Computed values

Q: What does r2SCAN+rVV10 with HSE06 band edges give for a film of cubic CdSe(111)A on rhombohedral RbHoSe2(0001), coincidence cell 2 (remark: 4f levels left out)?
A: The VBM of CdSe relative to RbHoSe2 is -0.550 eV and the CBM of CdSe relative to RbHoSe2 is -1.72 eV.